Formula & Theory & log10 of the random telegraph noise in µV \\
\hline
three-coordinated fluorine with a neighboring yttrium atom in a 2 nm HfO$_{2}$ dielectric (1.4 nm SiO$_{2}$ underlayer, +0.2 V dipole) & HSE06 trap levels in a Markov noise model with charge-sheet steps & 1.95 \\